First-principles data

low-density a-InGaZnO$_4$ model with ρ = 4.75 g·cm⁻³, O atom (bonded to 2 In and 1 Ga at 1.86 to 2.21 Å), defect-free, melt-quenched sample 8 by r2SCAN (remark: such values missed their lab check; a learned potential made the glass) => quadrupole coupling C_Q of ¹⁷O 5.02 MHz, field-gradient asymmetry η 0.42